r²SCAN+SOC run on Fr2ZnF5 in P4/mmm, +2% [110] uniaxial strain (remark: doubtful: the average over energy may be far from the value at the Fermi level itself, and can even change the other way) finished: density of states within about 0.2 eV of the Fermi level = 0.885 states/eV per atom
HSE12s run on Ba2Au4ZnGaIn2 in C222, +2% (001) biaxial strain (remark: doubtful) finished: density of states within about 0.2 eV of the Fermi level = 0.469 states/eV per atom
rMS-RPBEl run on LaCuAl2Ga in I4mm, +3% (001) biaxial strain, out-of-plane dimension fixed finished: density of states within about 0.2 eV of the Fermi level = 0.302 states/eV per atom, energy relative to the unstrained cell = 17.99 meV/atom, mean in-plane stress, positive in tension = 4.778 GPa
PBEsol run on BaNa2La in P4/mmm, on the lattice of BaCa2La finished: density of states within about 0.2 eV of the Fermi level = 1.862 states/eV per atom, mean Fermi velocity = 2.208 10⁵ m/s, Drude plasma energy (mean over directions) = 2.953 eV, Drude plasma energy (in the basal plane) = 3.255 eV, Drude plasma energy (along c) = 2.228 eV, resistivity times mean free path, ρλ (mean over directions) = 15.88 10⁻¹⁶ Ω m²
LDA run on MoMgZn2 in P4/mmm, fixed MoAgZn2 cell finished: density of states within about 0.2 eV of the Fermi level = 0.468 states/eV per atom, mean Fermi velocity = 5.791 10⁵ m/s
r²SCAN run on Cu2Si in P-62m finished: density of states within about 0.2 eV of the Fermi level = 0.209 states/eV per atom
PBEsol run on Ba2AuIn3 in Cm finished: density of states within about 0.2 eV of the Fermi level = 0.731 states/eV per atom, Drude plasma energy (mean over directions) = 2.952 eV, resistivity times mean free path, ρλ (mean over directions) = 21.22 10⁻¹⁶ Ω m²
HSE12s run on CuAl7 in Pmmm, fixed AgAl7 cell finished: density of states within about 0.2 eV of the Fermi level = 0.317 states/eV per atom